DFT results

When Ag5Pd5Sn2 (Pmm2, no. 25) (Pmm2 chemical order, 17% hetero-pairs) is calculated with MACE-MPA-0 (machine-learned potential), the E − E(Pmmm order, 67% unlike pairs) is 9.863 meV per atom.